Computed values

When Si (Fd-3m) with Al on 1.85% of the Si sites (9.2×10²⁰ cm⁻³) (periodic array of neutral dopants, at the undoped r2SCAN lattice, no spin-orbit coupling) is calculated with LAK on r2SCAN geometries (remark: not checked against measurements), the no. of itinerant holes per dopant atom is 1.
When cubic SiC (3C, F-43m) with 3.12% of the silicon atoms replaced by boron (1.5×10²¹ cm⁻³) (neutral dopants on a regular lattice, r2SCAN cell of the dopant-free crystal, SOC off) is calculated with HSE06 on r2SCAN geometries (remark: not checked against measurements), the no. of itinerant holes per dopant atom is 1 and the theoretical bandgap of the undoped material is 2.223 eV.
When SiGe (F-43m) with B on 3.12% of the Si sites (7.3×10²⁰ cm⁻³) (ordered alloy, periodic array of neutral dopants, at the undoped r2SCAN lattice, no spin-orbit coupling) is calculated with HSE06 on r2SCAN geometries (remark: not checked against measurements), the no. of itinerant holes per dopant atom is 1 and the theoretical bandgap of the undoped material is 1.091 eV.
We ran TASK on r2SCAN geometries on GaAs (F-43m) with Si on 1.56% of the As sites (3.4×10²⁰ cm⁻³) (periodic array of neutral dopants, at the undoped r2SCAN lattice, no spin-orbit coupling) (remark: not checked against measurements) and found that its no. of itinerant holes per dopant atom is 1.
We ran LAK on r2SCAN+rVV10 geometries on hexagonal 2H-MoTe₂ (P63/mmc) with Mo sites 3.12% occupied by Nb (4.1×10²⁰ dopants/cm³) (bulk layered structure, periodically repeated neutral impurities, r2SCAN+rVV10 lattice of the pure host, spin-orbit coupling not included) (remark: not checked against measurements) and found that its no. of itinerant holes per dopant atom is 1.
When 2H-WSe₂ (P63/mmc) with 12.5% of the W atoms replaced by Nb (2.0×10²¹ cm⁻³) (bulk layered structure, periodically repeated neutral impurities, r2SCAN+rVV10 lattice of the pure host, spin-orbit coupling not included) is calculated with TASK on r2SCAN+rVV10 geometries (remark: not checked against measurements), the no. of itinerant holes per dopant atom is 1.
When crystalline germanium (Fd-3m) with 8.1×10²⁰ cm⁻³ of boron impurities occupying 1.85% of the lattice sites (periodic neutral impurities, r2SCAN lattice of the undoped host, spin-orbit coupling neglected, conduction band minimum taken at the L point) is calculated with LAK on r2SCAN geometries (remark: not checked against measurements), the no. of itinerant holes per dopant atom is 1.
When crystalline germanium (Fd-3m) with 6.8×10²⁰ cm⁻³ of gallium impurities occupying 1.56% of the lattice sites (periodic neutral impurities, r2SCAN lattice of the undoped host, spin-orbit coupling neglected, conduction band minimum taken at the L point) is calculated with HSE06 on r2SCAN geometries (remark: not checked against measurements), the no. of itinerant holes per dopant atom is 1.